Calculated properties

When a surface Ru atom (bonded to H, O and 9 Ru; 1.1 Å below the adsorbate-free surface's top heavy atom; one of 3 alike) beside reacted HCl (split into Cl (on Ru) and H (on Ru)) on Ru(0001), with a quarter layer of O in hcp hollows (2×2) (coverage 0.99 per nm²) is calculated with r2SCAN on r2SCAN+rVV10 geometries (remark: other products may be lower), the Ru Bader charge (ground state) is 0.30 e and the Bader charge of Ru with the core hole (hole charge included) is -0.03 e.